Compound	Symmetry	System	Method	Remark	Result
gaseous Y(allyl)3	-	name: tris(allyl)yttrium	B2GP-PLYP-D3(BJ)//ωB97X-D3(BJ)	not checked against measurements	vertical ionization energy 7.29 eV; adiabatic ionization energy 7.09 eV; adiabatic electron affinity 0.32 eV; anion vertical detachment energy 0.44 eV
the reaction Al(C2H5)3* → Al(C2H5)2* + C2H5* on Al/Co-terminated CoAl(110) precovered with 17.6 Co per nm²	-	0.91 nm² cell	rev-vdW-DF2	this method missed its lab check on clean surfaces' barriers; the barrier may be far too high, as the path may not begin at the reactant's lowest pose; the barrier may be far too high, as the top wasn't joined to the reactant; the barrier may be too low, as DFT didn't follow the whole path; no saddle, as the path falls straight to the products	energy of the proposed path's top relative to the gas-phase reactant -1.28 eV
InAlP2 (P-4m2) with S on 6.25% of the P sites (1.4×10²¹ cm⁻³)	-	ordered alloy, periodic array of neutral dopants, at the undoped r2SCAN lattice, no spin-orbit coupling	TASK on r²SCAN geometries	not checked against measurements; the Fermi level is uncertain; the sampled k-points may miss some valleys	Fermi level above the conduction band edge 0.274 eV
gas-phase dissociative electron attachment e⁻ + MoCl3(NCMe)2 → MoCl3(NCMe)⁻ (rearranged) + MeCN	-	NCMe: acetonitrile	B2GP-PLYP-D3(BJ)//ωB97X-D3(BJ)	not checked against measurements	thermochemical threshold energy at 0 K -1.43 eV
GaN	-	Fe on the Ga site next to Al on the Ga site, charge 0, spin 5/2, about C1 symmetry, nucleus: Ga with 4 N at 1.94 to 1.95 Å, 3.18 Å from the atom with the most spin, the higher in isotropic coupling's size of 2 such	r²SCAN on HSE06 geometries	-	quadrupole coupling eQVzz/h of ⁶⁹Ga -2.43 MHz; net spin on the atom (in its Voronoi cell) 0.011 electrons
cubic Y₂O₃	-	H interstitial next to Ge on the Y site, charge +2, C1 symmetry, local vibrational mode: the 3rd highest of 3 found about its light atoms, a bend or wag of H across its bond to O	r²SCAN	-	isotope shift of the harmonic wavenumber (D in place of the defect's H) -235.6 cm-1; harmonic H/D wavenumber ratio (D in place of the defect's H) 1.358; isotope shift of the harmonic wavenumber (¹⁸O in place of ¹⁶O at an O 0.99 Å from the defect's H) -1.8 cm-1
amorphous In-Ga oxide (In:Ga = 2:1)	-	In atom (bonded to 6 O; 2.86 Å from the defect) at interstitial H (charge -1; as a hydroxyl; nearest metals Ga at 2.4 Å, In at 2.5 Å, In at 2.6 Å, In at 2.6 Å and In at 2.9 Å)	HSE06 on r²SCAN geometries	such values missed their lab check, which had only other elements; a learned potential made the glass; it may ionize in a larger cell; metals trap two of the electrons, and in HSE06 such forms are almost never as stable as charge +1	quadrupole coupling C_Q of ¹¹⁵In 204 MHz
cubic Al	Fm3̄m, cubic	freestanding 0.46 nm (111) film, number of atomic layers N = 2	PBEsol on rescaled r²SCAN geometries	-	density of states at the Fermi level 0.600 states/(eV atom)
O vacancy–H complex in the interface region of SiO₂ on Si(001), model no. 3	-	distance from interface 1 into the Si: 0.3 Å	r²SCAN	one site in one model; the same calculation in HSE06 missed its lab check	transition level above valence band of Si (+1/-1) 0.53 eV
the reaction H2* → 2 H* on Rh(211) precovered with 2.2 hfac per nm²	-	1.78 nm² cell, hfac: hexafluoroacetylacetonate	RPBE//rev-vdW-DF2	the layer rearranges into a lower form than its reference; the search may have missed a lower arrangement of the layer	reverse activation barrier from the separately adsorbed products 0.72 eV
unsupported 6-cation-layer (011) slab cleaved from ferroelectric o-HfO₂ (Pca21)	-	Ps along c, 1 × (OH⁻ on the + face, H⁺ on the − face) adsorbed per cell of area 37 Å²	r²SCAN on r²SCAN+rVV10 geometries	not checked against measurements; the bare film is only metastable	energy change from the bare film (per pair of charges put on the faces, taking up H2O, negative if favorable) -3.320 eV
a-SiO₂ surface at a coverage of 4.1 OH/nm²	-	band of the Si-O stretch of OH bonded to Si (mixed with the motion of the slab's own bonds; the lower in wavenumber of 2 such; 4 modes per cell) at the reacting site before the step O-H* + O-Ru(C5H5)* → (O)2Ru* + CpH (earlier: RuCp2 binds at O-H and loses Cp as CpH), cell area 1.5 nm²	r²SCAN+rVV10	one small patch, and a learned potential made the glass	mean length of the stretching bonds 1.624 Å; Cartesian force constant between the bond's two atoms (along the bond) 27.5 eV/Å²; share of the named motion in the band 61 %
orthorhombic Ni₂Si	Pnma, orthorhombic	Ta impurity, chemical potentials bounded by the elemental phases or spontaneous vacancy formation, competing compounds not considered	RPBE on r²SCAN geometries	the same calculation in r2SCAN missed its lab check	equilibrium activation energy of diffusion by Ni vacancies, from its most stable site (Ni-rich) 3.46 eV; equilibrium activation energy of diffusion by Ni vacancies, from its most stable site (Si-rich) 1.71 eV
reactant adduct in the vapor-phase ligand-exchange step IrHF₅ + AlH₃ → IrH₂F₄ + AlH₂F	-	S = 3/2	ωB97X-D3(BJ)	-	entropy at 298 K and 1 bar relative to the separated reactants -139.4 J/(mol K); F-Al distance (additional bond between the two reactants) 1.92 Å; F-Al Mayer bond order (additional bond between the two reactants) 0.49; total Hirshfeld charge on the first reactant's atoms -0.12 e; net spin population on the first reactant's atoms 2.03
(2×1) reconstruction of clean Si(001)	-	band of the twist of SiH2 bonded to Cl and Ge (one mode per cell) at the reacting site after the step SiH3Cl(g) → SiH2Cl* + H* (at the two atoms of one dimer (bare Si and bare Ge)), cell area 2.4 nm²	r²SCAN+rVV10	not checked against measurements; the product may have lower forms	infrared intensity (per cell, field normal to the surface) 1.4 km/mol
4H-SiC	-	Cl on the C site next to B on the Si site, 4H polytype, charge +1, spin 1/2, on the hexagonal site of C and the quasi-cubic site of Si, about C1 symmetry, nucleus: Si with 3 C at 1.83 Å, 1 Cl at 2.48 Å and 3 Si at 2.64 Å, with the most spin	HSE06	the isotropic part lacks core polarization	principal ²⁹Si hyperfine value (smallest in size) -55.9 MHz; principal ²⁹Si hyperfine value (middle in size) -56.0 MHz; principal ²⁹Si hyperfine value (largest in size) -195 MHz
bare Cu(111) surface	-	C atom (bonded to 2 H, N and C) of intact adsorbed (3-dimethylaminopropyl)dimethylindium, at a coverage of 1.14/nm²	PBEsol ΔSCF on r²SCAN+rVV10 geometries	not checked against measurements; partly dissociated, with a bond stretched by over 18%; at best metastable, as a reacted form is lower	core-level C 1s binding-energy shift (relative to C bonded to 2 H, N and C in gaseous InMe2(dmp), after adding the adsorbate-free surface's work function) -1.23 eV
hexagonal Co	P6₃/mmc, hexagonal	freestanding 1.19 nm (0001) film, 6 atomic planes, ordered array of 9.6 H adatoms per nm² on the upper surface, at 300 K, current flow in the [112̄0] direction	RPBE on rescaled PBEsol geometries	not checked against measurements	ballistic conductance per width (Fermi level shifted by -0.2 eV) 13.6 G₀/nm; ballistic conductance per width (Fermi level shifted by -0.1 eV) 13.6 G₀/nm; ballistic conductance per width (Fermi level shifted by +0.1 eV) 14.6 G₀/nm; ballistic conductance per width (Fermi level shifted by +0.2 eV) 16.0 G₀/nm
bixbyite Sc₂O₃	-	Sc monovacancy, Sc site with O coordination number 6 and average bond distance 2.12 Å, supercell moment 1 μB for charge -2, 0 μB for charge -3	HISS + one-dimensional multiphonon theory with HSE06 coupling	one charge is never the lowest (negative U); from an extrapolated curve; other routes probably dominate; such values missed their lab check badly, and real capture can be far faster	direct multiphonon capture cross-section at 300 K (hole capture at charge -3) 6e-16 cm²
β-ZrF₄(100) with one extra ZrF₄ unit	-	ligand transfer F* + B(CH3)3 → CH3* + BF(CH3)2, which hands CH3 to the added Zr atom (originally bonded to 6 F), 1.54 nm² surface cell	r²SCAN+rVV10	not checked against measurements	adsorption energy before reaction (negative if bound) -0.34 eV; reaction energy (from the separated reactants to the separated products) 0.85 eV; reaction energy (from the separated reactants to the adsorbed products, before desorption) 0.15 eV; desorption energy of the gaseous product 0.71 eV
a-In–Ga–Zn–O with cation ratio In:Ga:Zn = 10:1:1	-	O atom (of a hydroxyl; neighbours Zn at 2.00 Å (which has 5 O), In at 2.26 Å (6 O), In at 2.33 Å (6 O); H at 0.979 Å; 0.98 Å from the defect) at an O vacancy holding two H (charge +2; as one H on metal and a hydroxyl; the missing O was bonded to 3 In and 1 Ga; nearest metals Ga at 1.8 Å, In at 2.2 Å, In at 2.5 Å, In at 2.8 Å and In at 3.6 Å)	LAK on r²SCAN geometries	such values missed their lab check; a learned potential made the glass; includes a lasting rearrangement of the glass	quadrupole coupling C_Q of ¹⁷O -6.63 MHz; field-gradient asymmetry η 0.04
cubic AuAl₂	Fm3̄m, cubic	Ti on the Au site	PBEsol on r²SCAN geometries	not checked against measurements	solution energy (against bulk Ti and bulk Au) 3.60 eV
scission of the Si-N bond of Si(NH₂)F₂-NHSiH₃ (a Si3N4 model cluster) by H₂F₃⁻ in aqueous solution	-	1 M etchant, 3 more waters treated explicitly, associative channel	PBE0-D3(BJ)/SMD//B3LYP-D4	this method missed its lab check; another path, with a much lower barrier, may be taken instead; ωB97M-V's Si-N barriers are far below those from measured etch rates	Gibbs energy barrier at 25 °C (largest rise from the reactants or any minimum reached first) 36.4 kJ/mol; log10 of the Eyring rate per bond in s⁻¹ (25 °C, 1 mol/L of etchant) 6.4
a-In–Ga–Zn–O with cation ratio In:Ga:Zn = 1:3:6	-	O atom (bonded to 1 In, 1 Ga and 2 Zn; 2.67 Å from the defect) at an O vacancy (charge 0; the missing O was bonded to 1 In, 1 Ga and 2 Zn; nearest metals In at 1.6 Å, Ga at 1.9 Å, Zn at 2.1 Å, Zn at 2.1 Å and Zn at 3.5 Å)	r²SCAN	not checked against measurements; a learned potential made the glass; with the core hole its sign may differ	initial-state O 1s binding-energy shift (relative to its element's mean in the defect-free film) 0.48 eV; initial-state O 1s binding-energy shift (relative to the same atom without the defect) 0.33 eV
t-Hf₀.₅Zr₀.₅O₂:Zn (P42/nmc) with 3.12% Zn on the cation sublattice and 1.56% charge-compensating V_O on the O sublattice	-	coherent with the (111) plane of the polar phase at -2% biaxial strain, in its own most stable orientation, one SQS supercell (Zr₁₆Hf₁₅ZnO₆₃)	r²SCAN	the same calculation in r2SCAN+rVV10 missed its lab check; the tetragonal cell is distorted, and is tetragonal only on average	energy relative to the polar Pca21 film 10.3 meV per formula unit
a C vacancy with added 3 H near the interface of nitrided SiO2 on the polar faces of 4H-SiC	-	3.8 Å into the 4H-SiC from interface 1, the Si face, (0001), of 4H-SiC against nitrided SiO2	r²SCAN	one site in one model; one charge is only metastable; the same calculation in HSE06 missed its lab check	transition level above valence band of 4H-SiC (+3/+1) -0.29 eV; transition level above valence band of 4H-SiC (+2/+1) -1.27 eV
YAG (Y3Al5O12)	Ia-3d	Fe on Y's site	HSE06	a charge may not be stable; the carriers may be the host's own; this method missed its lab check	lowest stable charge -2 e
wurtzite GaN with Be on 12.5% of the cation sites and Ge on 12.5% of the cation sites	-	stress-free, one quasi-random Ga36Be6Ge6N48 cell	r²SCAN+rVV10	not checked against measurements	longitudinal sound speed along c at open circuit 8.25 km/s
the reaction MoCp2Cl2(g) + 2/3 BH3(g) → Mo(s) + 2 CpH(g) + 2/3 BCl3(g)	-	-	optB88-vdW//rev-vdW-DF2	this method missed its lab check, putting depositions too far uphill	electronic reaction energy -0.29 eV; reaction free energy with each gas at 1 bar (200 °C) -1.18 eV; reaction free energy with each gas at 1 bar (300 °C) -1.36 eV; reaction free energy with each gas at 1 bar (400 °C) -1.53 eV
GeH₄ on the bare palladium (111) surface	-	coverage 0.95 per nm², reacted: split into GeH (on Pd) and 3 × H (on Pd), 3 Ge-H bonds opened	r²SCAN+rVV10	-	shortest bond from adsorbate Ge to surface Pd 2.34 Å; shortest bond from adsorbate H to surface Pd 1.78 Å
initially bare AlN(10-10), after adsorbing 9.7 HCl per nm²	-	removal of one surface atom as NH3(g), 0.93 nm² cell	HSE06//r²SCAN+rVV10	not checked against measurements; a rebuilt layer, which a real surface needn't reach; an upper bound	removal energy (at the easiest site found, with any ligands taken from the surface) 4.48 eV
amorphous indium-gallium oxide (1:5 In:Ga)	-	O atom (bonded to 3 Ga; 3.62 Å from the defect) at interstitial H (charge -1; as a hydroxyl; nearest metals Ga at 2.4 Å, Ga at 2.5 Å, In at 2.6 Å, Ga at 3.0 Å and Ga at 3.1 Å)	r²SCAN	such values missed their lab check; a learned potential made the glass; metals trap two of the electrons, and in HSE06 such forms are almost never as stable as charge +1	quadrupole coupling C_Q of ¹⁷O 4.63 MHz; field-gradient asymmetry η 0.64